Within r²SCAN+rVV10, a free-standing (011) film of 8 cation layers cut from polar orthorhombic (Pca21) ZrO2 (polar axis c, with 4 H2O taken up on each face and 1 × (H⁺ taken off on the positive face and H⁺ added on the negative face) per 38 Å² cell) (remark: not checked against measurements) is found to have a mean Bader charge of H2O bound to no cations (at the polarization's positive face) of -0.01 e, a mean bond length of H2O bound to 1 cation (at the polarization's positive face) of 2.19 Å and a mean Bader charge of H2O bound to 1 cation (at the polarization's positive face) of 0.00 e. an unsupported (010) nanosheet comprising 6 cationic layers of m-HfO2 (P21/c) (H2O adsorbed on both faces, 4 per 26 Å² on each) was studied in r²SCAN+rVV10 (remark: not checked against measurements), where its mean Bader charge of H2O bound to no cations (at the surface) equals -0.01 e. an unsupported (100) nanosheet comprising 8 cationic layers of t-Hf0.5Zr0.5O2 (P42/nmc) (indices defined for lattice constants 3.6, 3.6, 5.2 Å, hafnium and zirconium occupying alternate planes, double-sided adsorption with 5 H2O per side in a 37 Å² cell) was studied in r²SCAN+rVV10 (remark: not checked against measurements; some molecules are loosely bound and turn easily; sensitive to the arrangement of H), where its mean Bader charge of H2O bound to no cations (at the face with the higher vacuum level) equals 0.00 e.